Computed values

| crystal | system | method | remark | work function Φ of the uncoated substrate [eV] |
|---|---|---|---|---|
| bare Rh(111) surface | ordered monolayer of the carboxylic acid C12H25NO2 (R-COOH → RCOO* + ½ H2, R = 11-aminoundecyl), coverage 4.02 molecules nm⁻², 1 per surface cell | optB88-vdW on rev-vdW-DF2 geometries | not checked against measurements; noisy by about 0.05 eV | 5.46 |
| bare Pt(111) | ordered monolayer of the phosphonic acid C6H2F5O3P (R-PO(OH)2 → RPO3H* + ½ H2, R = pentafluorophenyl), 3.75 molecules per nm², 2 per cell | BEEF-vdW on rev-vdW-DF2 geometries | not checked against measurements | 5.92 |
| bare Ir(111) surface | ordered monolayer of the phosphonic acid C12H11O3P (R-PO(OH)2 → RPO3H* + ½ H2, R = biphenyl-4-yl), coverage 3.93 molecules nm⁻², 2 per surface cell | rev-vdW-DF2 | not checked against measurements | 5.80 |
| bare Al(111) | ordered monolayer of the carboxylic acid C12H22O2 (R-COOH → RCOO* + ½ H2, R = undec-10-enyl), 4.15 molecules per nm², 2 per cell | rev-vdW-DF2 | not checked against measurements | 4.23 |
| bare Ag(111) surface | ordered monolayer of the amine C4H11N (R-NH2 → RNH2*, R = butyl), coverage 5.56 molecules nm⁻², 2 per surface cell | BEEF-vdW on rev-vdW-DF2 geometries | not checked against measurements | 4.65 |